Calculated properties

Calculations on an O atom (bonded to 1 In and 2 Ga; 3.45 Å from the defect) at an O vacancy (charge 0; the missing O was bonded to 1 In, 1 Ga and 2 Zn; nearest metals Ga at 1.7 Å, In at 1.8 Å, Zn at 2.5 Å, Zn at 2.6 Å and Ga at 3.4 Å) in amorphous InGaZnO4 (cooled at 270 K/ps) with HSE06 on r2SCAN geometries (remark: such values missed their lab check; a learned potential made the glass) yield a ¹⁷O quadrupole coupling C_Q (eQV_zz/h) of 5.17 MHz.